the aqueous cleavage of the Si-Si bond of SiF3-Si(SiH3)2GeH3 (a cluster model of SiGe) by OH⁻, 3 further explicit waters, etchant at 1 mol/L, associative path by ωB97M-V/SMD//B3LYP-D4 (remark: this method missed its lab check) => overall free-energy barrier ΔG‡ (25 °C, largest climb from the reactants or any earlier minimum) 46.2 kJ/mol, decadic logarithm of the Eyring–Polanyi rate per bond in s⁻¹ at 25 °C with etchant at 1 mol dm⁻³ 4.7
Ta (#229), randomly distributed substitutional Br on Ta sites, c = 3.0/100 per lattice site by LDA on PBEsol geometries => density of states at the Fermi level 1.2 states/(eV atom)
Mo$_{3}$Al (#223), beryllium incorporated on the molybdenum sublattice, chemical potentials bounded by the elemental phases or spontaneous vacancy formation, competing compounds not considered by r²SCAN (remark: not checked against measurements) => Be impurity formation energy in the Mo-rich limit, referenced to bulk Be 1.73 eV, Be impurity formation energy in the Al-rich limit, referenced to bulk Be 1.39 eV
m-ZrO$_{2}$, niobium incorporated on the zirconium sublattice neighboring yttrium incorporated on the zirconium sublattice, charge 0, atom: O with 1 Nb at 1.89 Å, 1 Zr at 2.20 Å and 1 Y at 2.24 Å, 1.9 Å from the defect by PBEsol ΔSCF on r²SCAN geometries (remark: such values missed their lab check) => O 1s core-level shift relative to the same site in the perfect crystal 0.16 eV, O 1s core-level binding energy shift relative to the average over O sites in the perfect crystal -0.06 eV
short-circuited Mo(110)/Hf$_{0.5}$Zr$_{0.5}$O$_{2}$(001)/Mo(110) capacitor with a polar Pca2_1 film, 8 cation planes thick, ordered alloy, bcc Mo strained to fit the film, abrupt single-domain model, polarization counted from cubic fluorite, with Nb in place of all the outermost cations and 1/2 O added for each outermost cation at its top interface, polarized toward the top interface by LDA on r²SCAN+rVV10 geometries (remark: not checked against measurements) => through-thickness electric field in the film (positive along P, negative against it) 0.9 MV/cm
Pca2_1 Hf$_{0.5}$Zr$_{0.5}$O$_{2}$ (111) slab in vacuum (5 cation layers), polar along c, Hf and Zr ordered in alternate layers, after adsorption of 4 HF on each face of the 45 Å² cell by one-shot HSE06 on r²SCAN+rVV10 orbitals and geometries (remark: not checked against measurements; some molecules are loosely bound and turn easily; sensitive to the arrangement of H) => ionisation energy minus that of the adsorbate-free film (taken from the bulk valence band edge, mean of both sides) 0.33 eV
reaction Ru(CO)$_{4}$* → Ru(CO)$_{3}$* + CO* on Ru/Si-terminated CsCl-type RuSi(110) precovered with 14.4 Si per nm², slab cell with a surface area of 0.97 nm² by RPBE//rev-vdW-DF2 => transition-state energy referenced to the vapour-phase reactant -0.19 eV
amorphous mixed oxide of indium, gallium and zinc in the atomic proportions 5:1:6, Zn atom (bonded to 5 O; 3.87 Å from the defect) at interstitial H (charge +1; as a hydroxyl; nearest metals Zn at 2.2 Å, In at 2.5 Å, Zn at 2.5 Å, In at 2.5 Å and In at 2.6 Å) by r²SCAN (remark: not checked against measurements; a learned potential made the glass; without the cell's charged background, about 0.2 eV higher per unit of positive charge; with the core hole its sign may differ) => Zn 1s binding energy shift in the initial-state approximation, relative to the Zn mean in the pristine film 0.22 eV, initial-state Zn 1s core-level binding energy shift relative to the same atom in the defect-free structure 0.09 eV